DFT results

ScNiGa5 (P4/mmm); DFT-r2SCAN; lattice parameter a 4.142 angstrom; lattice constant c 6.516 angstrom
Ra$_{2}$VNbO$_{6}$ (I4/mmm, tetragonal), lanthanum replacing radium, 1 in 6; DFT-PBEsol (remark: not the ground state); lattice parameter a 5.720 angstrom; lattice constant c 8.053 angstrom; average distance from the impurity site to the 12 nearest atoms 2.775 angstrom; ΔV$_{atom}$/V$_{atom}$ -1.101 %
211 MAX phase Ta$_{2}$AlC, cadmium replacing aluminum, 1 in 8; DFT-r2SCAN; lattice parameter a 3.081 angstrom; lattice constant c 14.04 angstrom; average distance from the impurity site to the 12 nearest atoms 2.994 angstrom; ΔV$_{atom}$/V$_{atom}$ 1.007 %
BaCu$_{3}$O$_{4}$ (Cmmm, orthorhombic), cobalt replacing copper (site 2 of 2), 1 in 12; DFT-r2SCAN; lattice parameter a 5.514 angstrom; length of lattice vector b 11.00 angstrom; lattice constant c 3.947 angstrom; average distance from the impurity site to the 4 nearest atoms 1.911 angstrom; ΔV$_{atom}$/V$_{atom}$ 0.116 %
trirutile magnesium ditantalate, germanium replacing tantalum, 1 in 8; DFT-r2SCAN; lattice parameter a 4.700 angstrom; lattice constant c 9.149 angstrom; average distance from the impurity site to the 6 nearest atoms 1.915 angstrom; ΔV$_{atom}$/V$_{atom}$ -1.464 %
BaMnCoP$_{2}$, thin (100)-oriented layer, about 8 Å thick; DFT-PBEsol; lattice parameter a 3.778 angstrom; length of lattice vector b 12.15 angstrom; average nearest-neighbor distance 2.373 angstrom; out-of-plane distance between the outermost atoms 6.193 angstrom
rutile hafnium dioxide; DFT-r2SCAN; lattice parameter a 4.817 angstrom; lattice constant c 3.206 angstrom
Cd2Hg4Se3Te3 (Cm), In substituting for Hg (next to 2 Se and 2 Te), 1 in 12; DFT-r2SCAN; lattice parameter a 7.800 angstrom; length of lattice vector b 13.55 angstrom; lattice constant c 7.826 angstrom; average distance from the impurity site to the 4 nearest atoms 2.741 angstrom; ΔV$_{atom}$/V$_{atom}$ 0.607 %